DFT results

a-HfO₂ (6.7 OH/nm²), reaction [C2H5S]* + Hf(NMe2)4 → NMe2* + [C2H5S]Hf(NMe2)3 (Hf(NMe2)4 = tetrakis(dimethylamido)hafnium) at a full inhibitor layer of ethanethiol (bound by EtSH + OH* → C2H5S* + H2O; 3.3 per nm²), less one molecule per cell,, 1.19 nm² periodic slab model | r2SCAN+rVV10 (remark: an unconfirmed saddle; one patch of a glass that a learned potential made) | transition-state Hf-S distance of the reacting pairs, shorter of the two: 2.50 Å | longer of the two reacting Hf-S distances at the TS: 3.16 Å | transition-state N-Hf distance of the reacting pairs, shorter of the two: 2.16 Å | longer of the two reacting N-Hf distances at the TS: 3.35 Å
pristine W(110), reaction [C6H13S]* + HfCl4 → Cl* + [C6H13S]HfCl3 at a full inhibitor layer of hexanethiol (bound by HexSH → C6H13S* + ½ H2; 6.1 per nm²), 1.48 nm² periodic slab model | r2SCAN+rVV10 (remark: an unconfirmed saddle) | length of the reacting Hf–S bond in the transition-state structure: 2.72 Å | length of the reacting Hf–Cl bond in the transition-state structure: 3.89 Å | length of the reacting Cl–W bond in the transition-state structure: 3.47 Å | length of the reacting S–W bond in the transition-state structure: 2.55 Å
pristine Cu(111), reaction [C4H9S]* + HfCp(NMe2)3 → NMe2* + [C4H9S]Hf(C5H5)(NMe2)2* (HfCp(NMe2)3 = (cyclopentadienyl)tris(dimethylamido)hafnium) at a full inhibitor layer of diethyl sulfide (bound by Et2S → C4H9S* + ½ H2; 2.7 per nm²), 1.48 nm² periodic slab model | r2SCAN+rVV10 (remark: an unconfirmed saddle) | length of the reacting Hf–S bond in the transition-state structure: 2.85 Å | length of the reacting Hf–N bond in the transition-state structure: 3.29 Å | length of the reacting N–Cu bond in the transition-state structure: 2.01 Å